[rev-vdW-DF2] bilayer of PtSSe (S-Pt-Se from the bottom) in AbC BaC stacking, stacking sequence read from the bottom up, capital letters denote anions (remark: not checked against measurements; sensitive to the choice of valence shells): energy relative to AbC AcB stacking = -11.85 meV per unit cell, interlayer spacing between the facing atomic planes = 2.770 Å
[optB86b-vdW] AbC BaC-stacked antiparallel heterobilayer of MgBr₂ on SnSe₂, stacking listed bottom to top, anions in uppercase, layers strained to a common in-plane lattice constant (remark: not checked against measurements; sensitive to the choice of valence shells): energy relative to AbC AcB stacking = 1.34 meV per unit cell, interlayer spacing between the facing atomic planes = 3.222 Å
[optB86b-vdW] HfSSe on SnS₂ with the Se plane at the interface (Se-Hf-S upward), midway between AbC AcB and AbC BaC stacking, stacking listed bottom to top, anions in uppercase, layers strained to a common in-plane lattice constant (remark: not checked against measurements; sensitive to the choice of valence shells): energy relative to AbC AcB stacking = 10.95 meV per unit cell, interlayer spacing between the facing atomic planes = 3.148 Å
[optB86b-vdW] bilayer of ZrSSe (Se-Zr-S from the bottom) on HfSe₂ in AbC BaC stacking, stacking listed bottom to top, anions in uppercase, layers strained to a common in-plane lattice constant (remark: not checked against measurements; sensitive to the choice of valence shells): energy relative to AbC AcB stacking = -0.14 meV per unit cell, interlayer spacing between the facing atomic planes = 3.095 Å
[optB86b-vdW] a bilayer of HfSSe (Se-Hf-S from the bottom) on HfS2 in AbC BaC stacking, sites lettered from the bottom, anions in capitals, strained to a common lattice (remark: not checked against measurements; sensitive to the choice of valence shells): energy relative to AbC AcB stacking = 3.13 meV per unit cell, interlayer spacing between the facing atomic planes = 3.085 Å
[r²SCAN+rVV10] ZrSSe/ZrSe₂ heterobilayer, ZrSSe top layer (Se-Zr-S from below) offset by 5/6 of the cell's long diagonal from AbC CbA stacking, in-plane positions lettered from the bottom up, anions as capitals, layers strained to match, AbC AcB corresponds to 1/3 (remark: not checked against measurements): energy relative to AbC AcB stacking = 42.77 meV per unit cell, interlayer spacing between the facing atomic planes = 3.460 Å, electrostatic potential step (vacuum above minus below) = 73.4 mV
[rev-vdW-DF2] SnSSe/PtSe₂ van der Waals bilayer in AbC CbA stacking, upper SnSSe layer with Se facing PtSe₂, S facing vacuum and Sn in between, stacking listed bottom to top, anions in uppercase, layers strained to a common in-plane lattice constant (remark: not checked against measurements; sensitive to the choice of valence shells): energy relative to AbC AcB stacking = 76.58 meV per unit cell, interlayer spacing between the facing atomic planes = 3.638 Å
[r²SCAN+rVV10] an antiparallel bilayer of MgCl2 with its upper layer shifted 5/12 of the cell's long diagonal from AbC CbA stacking, sites lettered from the bottom, anions in capitals, AbC AcB is at 1/3 (remark: not checked against measurements): energy relative to AbC AcB stacking = 5.55 meV per unit cell, interlayer spacing between the facing atomic planes = 3.176 Å, electrostatic potential step (vacuum above minus below) = -8.1 mV
[rev-vdW-DF2] 180°-rotated stack of CdI₂-type monolayer ZnBr₂ on monolayer PtSe₂ with AbC BaC registry, stacking listed bottom to top, anions in uppercase, layers strained to a common in-plane lattice constant (remark: not checked against measurements; sensitive to the choice of valence shells): energy relative to AbC AcB stacking = -2.85 meV per unit cell, interlayer spacing between the facing atomic planes = 3.182 Å
[LDA] AbC BaC-stacked antiparallel heterobilayer of MgCl₂ on PtSe₂, stacking listed bottom to top, anions in uppercase, layers strained to a common in-plane lattice constant (remark: not checked against measurements): energy relative to AbC AcB stacking = -1.92 meV per unit cell, interlayer spacing between the facing atomic planes = 3.044 Å, electrostatic potential step (vacuum above minus below) = 184.6 mV, interlayer shear mode of rigid layers = 17.9 cm-1, interlayer breathing mode of rigid layers = 34.8 cm-1